Within GGA-PBEsol, HfSiC2 [Cm] (under +6.75% shear between [010] and [100]) (remark: doubtful: the k-points may have missed a band edge, or a crossing of bands) is found to have an effective mass of electrons of 0.56 m_e.